{"compound": "MoCr", "space_group": "Fd3̄m, No. 227", "method": "GGA-PBEsol", "G_Hill [GPa]": 120.8, "Young's modulus E in the Hill approximation [GPa]": 315.6, "elastic constant C11 [GPa]": 490.7, "elastic constant C12 [GPa]": 161.4, "elastic constant C44 [GPa]": 98.05, "ν (Hill average)": 0.306}
{"compound": "GaOsCl₆", "space_group": "R3̄m, No. 166", "method": "PET-OMat-S (machine-learned potential)", "remark": "not the ground state", "G_Hill [GPa]": 3.27, "Young's modulus E in the Hill approximation [GPa]": 8.14, "elastic constant C11 [GPa]": 7.08, "elastic constant C12 [GPa]": 1.21, "elastic constant C13 [GPa]": 0.07, "elastic constant C33 [GPa]": 44.97}
{"compound": "Ca₆SeS₄", "space_group": "C2/m, No. 12", "method": "MACE-MPA-0+D3(BJ) (machine-learned potential)", "G_Hill [GPa]": 34.42, "Young's modulus E in the Hill approximation [GPa]": 83.67, "maximum phonon frequency at Γ (simulation cell) [cm^-1]": 243.7, "excess enthalpy over a mechanical mixture of C2/m Ca₆S₅ and C2/m Ca₆Se₅ [meV per atom]": 5.158, "ν (Hill average)": 0.215, "polycrystalline P-wave velocity [km/s]": 5.894}
{"compound": "InCd₂AgS₄", "space_group": "I4̄2m, No. 121", "method": "SevenNet-l3i5+D3(BJ) (machine-learned potential)", "G_Hill [GPa]": 13.49, "Young's modulus E in the Hill approximation [GPa]": 37.63, "elastic constant C11 [GPa]": 69.87, "elastic constant C12 [GPa]": 55.07, "elastic constant C13 [GPa]": 54.27, "elastic constant C33 [GPa]": 68.83}
{"compound": "quaternary Heusler GaCoFeCr", "method": "PET-OMat-S (machine-learned potential)", "G_Hill [GPa]": 69.78, "Young's modulus E in the Hill approximation [GPa]": 180.8, "elastic constant C11 [GPa]": 194.2, "elastic constant C12 [GPa]": 124.3, "elastic constant C44 [GPa]": 110.5, "ν (Hill average)": 0.296}
{"compound": "HfPtNiSi2", "space_group": "I-4m2", "method": "PET-OMat-S (machine-learned potential)", "G_Hill [GPa]": 59.98, "Young's modulus E in the Hill approximation [GPa]": 161.7, "elastic constant C11 [GPa]": 221.9, "elastic constant C12 [GPa]": 139.0, "elastic constant C13 [GPa]": 148.5, "elastic constant C33 [GPa]": 295.6}
{"compound": "Al₃InSb₃As", "space_group": "P3m1, No. 156", "method": "PET-OMat-S (machine-learned potential)", "G_Hill [GPa]": 24.95, "Young's modulus E in the Hill approximation [GPa]": 63.74, "elastic constant C11 [GPa]": 80.62, "elastic constant C12 [GPa]": 33.14, "elastic constant C13 [GPa]": 26.04, "elastic constant C33 [GPa]": 98.37}
{"compound": "aluminum niobate", "space_group": "Cmmm, No. 65", "method": "SevenNet-l3i5+D3(BJ) (machine-learned potential)", "G_Hill [GPa]": 105.6, "Young's modulus E in the Hill approximation [GPa]": 272.3, "ν (Hill average)": 0.290, "polycrystalline P-wave velocity [km/s]": 8.576, "vt (polycrystal) [km/s]": 4.666, "Debye temperature from elastic constants [K]": 707.8}
{"compound": "Hg2Zn3S3Te2", "space_group": "Cm", "method": "Stillinger-Weber (force field)", "G_Hill [GPa]": 25.37, "Young's modulus E in the Hill approximation [GPa]": 68.65, "maximum phonon frequency at Γ (simulation cell) [cm^-1]": 435.5, "ν (Hill average)": 0.353, "polycrystalline P-wave velocity [km/s]": 4.206, "vt (polycrystal) [km/s]": 2.004}
{"compound": "Al₅ScN₆", "space_group": "P31m, No. 157", "method": "GGA-PBEsol", "G_Hill [GPa]": 96.26, "Young's modulus E in the Hill approximation [GPa]": 247.1, "elastic constant C11 [GPa]": 333.5, "elastic constant C12 [GPa]": 145.9, "elastic constant C13 [GPa]": 122.1}
{"compound": "Ba2SeS2", "space_group": "Cmc21", "method": "SevenNet-l3i5 (machine-learned potential)", "G_Hill [GPa]": 11.69, "Young's modulus E in the Hill approximation [GPa]": 31.35, "maximum phonon frequency at Γ (simulation cell) [cm^-1]": 307.6, "excess enthalpy over a mechanical mixture of Cmc21 Ba₂Se₃ and Cmc21 Ba₂S₃ [meV per atom]": 4.794, "ν (Hill average)": 0.340, "polycrystalline P-wave velocity [km/s]": 3.295}
{"compound": "Ti6Mn3TlIn2", "space_group": "Cmmm", "method": "MACE-MPA-0 (machine-learned potential)", "remark": "doubtful: it relaxed to a cell whose proportions differ from the given one's by over 8%", "G_Hill [GPa]": 29.36, "Young's modulus E in the Hill approximation [GPa]": 79.95, "maximum phonon frequency at Γ (simulation cell) [cm^-1]": 226.5, "excess enthalpy over a mechanical mixture of P4/mmm Ti₂MnIn and P4/mmm Ti₂MnTl [meV per atom]": 2.416, "ν (Hill average)": 0.362, "polycrystalline P-wave velocity [km/s]": 4.246}
{"compound": "Be₂BaSb₂", "space_group": "I4/mmm, No. 139", "method": "MACE-MPA-0 (machine-learned potential)", "G_Hill [GPa]": 10.04, "Young's modulus E in the Hill approximation [GPa]": 28.43, "elastic constant C11 [GPa]": 101.9, "elastic constant C12 [GPa]": 26.68, "elastic constant C13 [GPa]": 45.07, "elastic constant C33 [GPa]": 68.40}
{"compound": "Hg₄SSe₂Te", "space_group": "C2/m, No. 12", "method": "PET-OMAD-S (machine-learned potential)", "G_Hill [GPa]": 21.67, "Young's modulus E in the Hill approximation [GPa]": 58.51, "ν (Hill average)": 0.350, "polycrystalline P-wave velocity [km/s]": 3.069, "vt (polycrystal) [km/s]": 1.474, "Debye temperature from elastic constants [K]": 172.7}
{"compound": "SnZn₂SiSbAs₃", "space_group": "P1, No. 1", "method": "GGA-PBEsol", "G_Hill [GPa]": 34.06, "Young's modulus E in the Hill approximation [GPa]": 86.49, "ν (Hill average)": 0.270, "polycrystalline P-wave velocity [km/s]": 4.516, "vt (polycrystal) [km/s]": 2.537}
{"compound": "PbSrSe₂", "space_group": "R3̄m, No. 166", "method": "PET-MAD-S 1.6 (machine-learned potential)", "G_Hill [GPa]": 28.73, "Young's modulus E in the Hill approximation [GPa]": 71.54, "elastic constant C11 [GPa]": 82.06, "elastic constant C12 [GPa]": 24.31, "elastic constant C13 [GPa]": 33.41, "elastic constant C33 [GPa]": 74.29}
{"compound": "AlInSi2O7", "space_group": "C2", "method": "MACE-MPA-0 (machine-learned potential)", "G_Hill [GPa]": 67.06, "Young's modulus E in the Hill approximation [GPa]": 177.0, "ν (Hill average)": 0.320, "polycrystalline P-wave velocity [km/s]": 7.726, "vt (polycrystal) [km/s]": 3.975, "Debye temperature from elastic constants [K]": 595.5}
{"compound": "Ca2La2CuAgP4", "space_group": "Cm", "method": "GGA-PBEsol", "G_Hill [GPa]": 27.01, "Young's modulus E in the Hill approximation [GPa]": 70.73, "ν (Hill average)": 0.309, "polycrystalline P-wave velocity [km/s]": 4.609, "vt (polycrystal) [km/s]": 2.422}
{"compound": "Ga₇P₄N₃", "space_group": "R3m, No. 160", "method": "PET-OMat-S (machine-learned potential)", "G_Hill [GPa]": 56.13, "Young's modulus E in the Hill approximation [GPa]": 139.8, "elastic constant C11 [GPa]": 165.2, "elastic constant C12 [GPa]": 48.48, "elastic constant C13 [GPa]": 46.39, "elastic constant C33 [GPa]": 214.6}
{"compound": "TiCuAl4", "space_group": "P3m1", "method": "PET-OMAD-S (machine-learned potential)", "G_Hill [GPa]": 36.95, "Young's modulus E in the Hill approximation [GPa]": 97.39, "elastic constant C11 [GPa]": 134.3, "elastic constant C12 [GPa]": 65.04, "elastic constant C13 [GPa]": 62.59, "elastic constant C33 [GPa]": 154.0}
{"compound": "SiTe2", "space_group": "I-42d", "method": "GGA-PBEsol", "G_Hill [GPa]": 9.71, "Young's modulus E in the Hill approximation [GPa]": 24.51, "elastic constant C11 [GPa]": 35.47, "elastic constant C12 [GPa]": -2.46, "elastic constant C13 [GPa]": 18.62}
{"compound": "PdZr₂Si₂", "space_group": "P4/mbm, No. 127", "method": "PET-OMat-S (machine-learned potential)", "G_Hill [GPa]": 78.57, "Young's modulus E in the Hill approximation [GPa]": 199.0, "elastic constant C11 [GPa]": 222.2, "elastic constant C12 [GPa]": 72.80, "elastic constant C13 [GPa]": 121.2, "elastic constant C33 [GPa]": 205.8}
{"compound": "CuTl3Sb2Te2", "space_group": "P-4m2", "method": "PET-OMAD-S (machine-learned potential)", "G_Hill [GPa]": 15.05, "Young's modulus E in the Hill approximation [GPa]": 40.24, "elastic constant C11 [GPa]": 66.57, "elastic constant C12 [GPa]": 22.96, "elastic constant C13 [GPa]": 34.82, "elastic constant C33 [GPa]": 52.26}
{"compound": "InCd₂AgSe₄", "space_group": "Cm, No. 8", "method": "GGA-PBEsol", "G_Hill [GPa]": 14.14, "Young's modulus E in the Hill approximation [GPa]": 38.73, "ν (Hill average)": 0.369, "polycrystalline P-wave velocity [km/s]": 3.456, "vt (polycrystal) [km/s]": 1.572, "Debye temperature from elastic constants [K]": 174.4}
{"compound": "SrPb₃O₄", "space_group": "Pm3̄m, No. 221", "method": "SevenNet-l3i5 (machine-learned potential)", "G_Hill [GPa]": 36.03, "Young's modulus E in the Hill approximation [GPa]": 94.18, "elastic constant C11 [GPa]": 140.0, "elastic constant C12 [GPa]": 52.06, "elastic constant C44 [GPa]": 31.52, "maximum phonon frequency at Γ (simulation cell) [cm^-1]": 209.2}
{"compound": "SnPt₂Ba₂SbGe₄", "space_group": "Amm2, No. 38", "method": "GGA-PBEsol", "G_Hill [GPa]": 39.16, "Young's modulus E in the Hill approximation [GPa]": 101.3, "maximum phonon frequency at Γ (simulation cell) [cm^-1]": 222.5, "excess enthalpy over a mechanical mixture of I4mm BaPtSnGe₂ and I4mm BaPtSbGe₂ [meV per atom]": 1.129, "ν (Hill average)": 0.294, "polycrystalline P-wave velocity [km/s]": 3.938}
{"compound": "Ti₃HfSi₂C₆", "space_group": "P3m1, No. 156", "method": "PET-OMat-S (machine-learned potential)", "G_Hill [GPa]": 56.92, "Young's modulus E in the Hill approximation [GPa]": 153.1, "elastic constant C11 [GPa]": 275.5, "elastic constant C12 [GPa]": 109.9, "elastic constant C13 [GPa]": 108.2, "elastic constant C33 [GPa]": 274.3}
{"compound": "MgNaAsO₄", "space_group": "I4̄, No. 82", "method": "GGA-PBEsol", "G_Hill [GPa]": 18.07, "Young's modulus E in the Hill approximation [GPa]": 47.85, "elastic constant C11 [GPa]": 76.19, "elastic constant C12 [GPa]": 32.16, "elastic constant C13 [GPa]": 36.33}
{"compound": "MgSi2", "space_group": "R-3m", "method": "PET-OMAD-S (machine-learned potential)", "G_Hill [GPa]": 43.84, "Young's modulus E in the Hill approximation [GPa]": 108.2, "elastic constant C11 [GPa]": 144.3, "elastic constant C12 [GPa]": 43.88, "elastic constant C13 [GPa]": 32.47, "elastic constant C33 [GPa]": 110.7}
{"compound": "PbCd₅Se₆", "space_group": "C2/m, No. 12", "method": "PET-OMAD-S (machine-learned potential)", "G_Hill [GPa]": 28.39, "Young's modulus E in the Hill approximation [GPa]": 73.87, "maximum phonon frequency at Γ (simulation cell) [cm^-1]": 162.4, "excess enthalpy over a mechanical mixture of Fm3̄m PbSe and Fm3̄m CdSe [meV per atom]": 0.809, "ν (Hill average)": 0.301, "polycrystalline P-wave velocity [km/s]": 3.673}
{"compound": "Al₆GaP₄As₃", "space_group": "R3m, No. 160", "method": "PET-OMat-S (machine-learned potential)", "G_Hill [GPa]": 43.51, "Young's modulus E in the Hill approximation [GPa]": 109.1, "elastic constant C11 [GPa]": 139.6, "elastic constant C12 [GPa]": 45.01, "elastic constant C13 [GPa]": 36.05, "elastic constant C33 [GPa]": 151.0}
{"compound": "Ba2TiPbO6", "space_group": "Amm2", "method": "SevenNet-l3i5 (machine-learned potential)", "G_Hill [GPa]": 57.51, "Young's modulus E in the Hill approximation [GPa]": 142.3, "ν (Hill average)": 0.237, "polycrystalline P-wave velocity [km/s]": 4.951, "vt (polycrystal) [km/s]": 2.907, "Debye temperature from elastic constants [K]": 386.7}